Compound, Space group, System, Functional, Remark, Result
monoclinic HfO2, P21/c, Sc on Hf's site next to interstitial Li, DFT-HSE06, shallow levels aren't counted, highest stable charge 1 e
aluminium nitride (AlN), -, vacancy-C pair (V_N–C_N), DFT-HSE06, shallow levels aren't counted, highest stable charge 3 e; lowest stable charge -2 e
β-gallia, -, Zr-Li pair (Zr_Ga–Li_Ga), DFT-HSE06, shallow levels aren't counted, highest stable charge 2 e; lowest stable charge -1 e
4H-carborundum, -, C-B pair (C_i–B_Si), DFT-HSE06, shallow levels aren't counted, highest stable charge 1 e; lowest stable charge -1 e
low quartz (silicon(IV) oxide), -, P dopant on a Si site, DFT-HSE06, shallow levels aren't counted, highest stable charge 1 e; lowest stable charge -1 e
elemental silicon (Si), -, Mn interstitial, DFT-HSE06, shallow levels aren't counted, highest stable charge 2 e; lowest stable charge 0 e
wurtzite GaN, P63mc, Al on Ga's site next to P on N's site, DFT-HSE06, shallow levels aren't counted, highest stable charge 1 e; lowest stable charge 0 e
hafnium zirconate (HfZrO4), Pc, "La dopant on a Zr site, ordered alloy", DFT-HSE06, the host may rearrange around La_Zr(+2); shallow levels aren't counted, highest stable charge 2 e